When BaYAlO4 (space group I4mm) is calculated with HSE06 hybrid DFT, the cell volume per atom is 13.2 A^3/atom.
When Mn3Pd7 (space group No. 12) (ferromagnetic (010) planes stacked antiferromagnetically) is calculated with DFT (PBEsol), the net spin moment is 0.00 μ_B/atom.